Computed values

formula; system; functional; remark; log10 of the uptake rate ratio of W(110) to SiO2 at 150 °C; log10 of the uptake rate ratio of W(110) to SiO2 at 250 °C; log10 of the uptake rate ratio of W(110) to SiO2 at 350 °C
clean W(110) vs. amorphous SiO2 with 4.1 OH/nm²; "initial uptake of Hf(NO3)4 after the inhibitor bis(dimethylamino)dimethylsilane (100 Pa; a layer with a one-molecule gap in each cell wherever it stays), precursor partial pressure 10 Pa"; transition-state theory on r2SCAN+rVV10 (no better than guessing on published processes); "this method missed its lab check on sticking probabilities; first steps on ideal surfaces, not a film's selectivity; one patch of a glass that a learned potential made; the slab has a lower form; this approach missed its lab check on selectivity; uptake on SiO2 may be too high; uptake on W(110) may be too high"; 2.0; 2.0; 2.3